Computed values

Within DFT (r2SCAN), the monoclinic Zr6C3O2(110) surface (No. 12) (thickness t = 9.4 Å) is found to have a mean nearest-neighbour (NN) spacing of 2.203 Å, a slab thickness d between the centres of the outermost atoms of 8.358 Å and a minimum distance between any two atoms of 2.111 Å.
the orthorhombic ZnSnN2(100) surface (No. 33) (thickness t = 8.8 Å) was studied in DFT (r2SCAN), where its mean nearest-neighbour (NN) spacing equals 1.979 Å, its slab thickness d between the centres of the outermost atoms equals 6.841 Å and its minimum distance between any two atoms equals 1.892 Å.
Within DFT (r2SCAN), the (111) surface of Y6Al2O (Fm-3m) (21.8 Å film) is found to have a mean nearest-neighbour (NN) spacing of 2.585 Å, a slab thickness d between the centres of the outermost atoms of 19.50 Å and a minimum distance between any two atoms of 2.359 Å.
the trigonal Pd2Cu7(0001) surface (No. 162) (thickness t = 12.5 Å) was studied in DFT (r2SCAN), where its mean nearest-neighbour (NN) spacing equals 2.554 Å, its slab thickness d between the centres of the outermost atoms equals 10.48 Å and its minimum distance between any two atoms equals 2.492 Å.